[r²SCAN] HfTaIr2 (Pm): average Hf-site bond length (9 nearest neighbors) = 2.828 Å